Calculated properties

formula; case; method; remark; total spin-up minus spin-down population of the B atoms [electrons]; total spin-up minus spin-down population of the N atoms [electrons]; total spin-up minus spin-down population of the O atoms [electrons]
cubic boron nitride; pair made of a missing nitrogen atom and oxygen incorporated on the nitrogen sublattice (v_{N}–O_{N}), charge +1, spin 1/2, about Cs symmetry; PBEsol on HSE06 geometries; this charge is never the stable one; 0.80; 0.16; 0.04